We ran DFT-r2SCAN on the orthorhombic YMg4Pd (2 1 1) surface (Pmma) and found that its workfunction is 3.53 eV.

When the (100) surface of AuSi (Cmcm) is calculated with DFT-PBEsol, the workfunction is 4.66 eV.

When the orthorhombic ZrMnSi2 (1 0 0) surface (Immm) is calculated with DFT-PBEsol, the workfunction is 4.14 eV.

When the CsCl-type TaW (2 1 1) surface is calculated with DFT-r2SCAN, the workfunction is 4.10 eV.

We ran DFT-r2SCAN on the tetragonal TiWZn (0 0 1) surface (P4/nmm) and found that its workfunction is 4.36 eV.

We ran DFT-r2SCAN on the (001) surface of Ni3PdSi4 (P21/m) (no spin) and found that its workfunction is 4.69 eV.

When the monoclinic Fe5B2 (2 0 1) surface (C2/c) is calculated with DFT-r2SCAN, the workfunction is 4.62 eV.

When the hexagonal Nb2Co3Ga (10-11) surface (P63/mmc) is calculated with DFT-r2SCAN, the workfunction is 3.96 eV.

We ran DFT-r2SCAN on the (114) surface of MnCoGe4 (I4/m) and found that its workfunction is 4.43 eV.

When the orthorhombic NaBa2O (0 0 1) surface (Cmme) is calculated with DFT-r2SCAN, the workfunction is 2.63 eV.

When the rhombohedral Zr6Ti12O (01-11) surface (R-3m) is calculated with DFT-r2SCAN, the workfunction is 3.88 eV.

We ran DFT-r2SCAN on the (111) surface of Ba4SnSb (I41/amd) and found that its workfunction is 1.97 eV.

When the hexagonal V5Ge3 (10-12) surface (P63/mcm) is calculated with DFT-r2SCAN, the workfunction is 4.44 eV.

When the tetragonal Ta2Cr (1 0 5) surface (I4/mmm) is calculated with r2SCAN+rVV10, the workfunction is 4.26 eV.

We ran DFT-r2SCAN on the orthorhombic Ti2ZnN (0 0 1) surface (Cmcm) and found that its workfunction is 3.85 eV.

We ran DFT-r2SCAN on the monoclinic CaMg3Zn (0 0 1) surface (P21/m) and found that its workfunction is 3.18 eV.

We ran r2SCAN+rVV10 on the tetragonal BiZr2O2 (0 0 1) surface (I4/mmm) and found that its workfunction is 5.12 eV.

Experiment gives Tb (P63/mmc) a work function of 3.15 eV (polycrystal). When the rhombohedral elemental terbium (01-18) surface (R-3m) is calculated with r2SCAN+rVV10, the workfunction is 2.81 eV.

When the (110) surface of Sn5Te6 (C2/m) is calculated with DFT-r2SCAN, the workfunction is 4.73 eV.

When the orthorhombic YFe5B2 (1 3 0) surface (Immm) is calculated with DFT-r2SCAN, the workfunction is 3.92 eV.

When the (210) surface of MnP-type PtGe (Pnma) is calculated with r2SCAN+rVV10, the workfunction is 5.06 eV.

We ran DFT-r2SCAN on the orthorhombic Sc6Fe2Tl (0 1 0) surface (Immm) and found that its workfunction is 2.95 eV.

When the orthorhombic Sc3CuSi2 (0 1 3) surface (Pnma) is calculated with r2SCAN+rVV10, the workfunction is 4.06 eV.

When the tetragonal RhPd2Be3 (1 1 0) surface (P4/mmm) is calculated with DFT-r2SCAN, the workfunction is 4.79 eV.

When the hexagonal SrPd5 (21-30) surface (P6/mmm) is calculated with r2SCAN+rVV10, the workfunction is 3.90 eV.

When the (001) surface of ScTaGe (P4/nmm) is calculated with DFT-r2SCAN, the workfunction is 2.60 eV.

We ran DFT-r2SCAN on the rhombohedral Mg2IrCu3 (11-23) surface (R-3m) and found that its workfunction is 4.15 eV.

Experiment gives Bi (R-3m) a work function of 4.23 eV ((111) face). We ran r2SCAN+rVV10 on the (111) surface of Bi (C2/m) and found that its workfunction is 4.11 eV.

When the (0001) surface of Sc2GeCl2 (R-3m) is calculated with r2SCAN+D4, the workfunction is 4.43 eV.

We ran DFT-r2SCAN on the tetragonal Nd2Co2In (1 0 0) surface (P4/mbm) and found that its workfunction is 2.83 eV.

When the orthorhombic SrMgPt (1 0 0) surface (Pnma) is calculated with DFT-r2SCAN, the workfunction is 2.51 eV.

We ran DFT-r2SCAN on the tetragonal Mg5Ag3 (1 1 2) surface (I4/mcm) and found that its workfunction is 3.67 eV.